Simulation summary

[harmonic transition-state theory on r2SCAN+rVV10//rev-vdW-DF2] CH3OH* → CH2OH* + H* on Ru(0001) with 0.6 p-cymene molecules per nm² preadsorbed, 1.59 nm² cell, cymene: p-cymene (remark: the same calculation in rev-vdW-DF2 missed its lab check on clean surfaces' barriers; any barrier to entering the layer is left out): log10 of the reactive sticking probability at 300 °C, assuming no blocking by the layer = -1.8
[harmonic transition-state theory on optB88-vdW//rev-vdW-DF2] Mo(CH2CHCHCH2)3* → Mo(CH2CHCHCH2)2(CH2CHCHCH)* + H* on Mo(110) already carrying 9.1 × 10¹⁴ NH/cm², 1.75 nm² cell (remark: the same calculation in rev-vdW-DF2 missed its lab check on clean surfaces' barriers; the layer has a lower arrangement that the search missed; the barrier may be too low, as DFT didn't follow the whole path; any barrier to entering the layer is left out; may be too fast, as any rise to the separated fragments isn't counted): log10 of the reactive sticking probability at 300 °C, assuming no blocking by the layer = 0.0